With r2SCAN-L, we obtain for HgCd4Se5 (space group I-4) a ΔEf of -0.60 eV atom⁻¹.
Calculations on Ni3In (space group P63/mmc) (-2.4% uniaxial strain along [0001]) with HSEsol yield a density of states within about 0.2 eV of the Fermi energy of 0.374 states/eV per atom, a spin polarisation of the electronic states near the Fermi level of -29.22 % and a maximum spin magnetic moment on a single atom of 0.626 μ_B.
With PET-OMat-S (machine-learned potential), we obtain for Hf5CoZn4 (space group P4/mmm) a bulk modulus B0 of 121 GPa.
In the lab, unstrained BaTiO3 (P4mm) shows a density of 6.1 g/cm³. In the lab, unstrained BaTiO3 (tetragonal, P4mm) shows a = 3.995, c = 4.034 Å (phase stable 278-393 K). Calculations on tetragonal BaTiO₃ (-2.4% uniaxial strain along [110]) with PBEsol yield a cell length a of 3.917 Å, a density ρ of 6.162 g/cm^3, a mean NN distance of 2.069 Å, a shortest center-to-vertex distance in the Ti coordination polyhedron of 1.839 Å and an average transverse strain of 0.876 %.
With PET-OMat-S (machine-learned potential), we obtain for Ag₁₂Bi₃Sn (space group P4/mmm) (remark: without LO-TO splitting) a top zone-centre optical mode of 130 cm-1.
Calculations on Mg₂Pt₉Ir (space group P4/mmm) with r²SCAN yield a bulk modulus B0 of 230 GPa.
Calculations on Co₃Pd₂Pt₃ (space group P3m1) with HSE12s yield a calculated electronic band gap of 0.00 eV.
When PbTiO3 (tetragonal perovskite, P4mm) is measured, the bulk modulus is 85.7 GPa (X-ray diffraction). With PET-MAD-S 1.6+D3(BJ) (machine-learned potential), we obtain for PbTiO₃ (space group P2₁/m) a bulk modulus B0 of 49 GPa.
Calculations on Fe₆AlGe (space group P4/mmm) with HSE06 yield a ΔEf of -0.14 eV atom⁻¹.
With PBEsol, we obtain for ScInAl₂O₆ (space group P3̄m1) a cell length a of 3.240 Å, a c lattice constant of 11.70 Å, a density ρ of 4.836 g/cm^3 and a mean NN distance of 1.925 Å.
Calculations on Mo3Au2 (space group I4/mmm) with MS-B86bl yield a calculated electronic band gap of 0.00 eV.
With RPA@PBEsol, we obtain for VWB₄ (space group Pmma) (remark: doubtful: it includes the strain energy of another functional's geometry) a ΔEf of -0.38 eV atom⁻¹.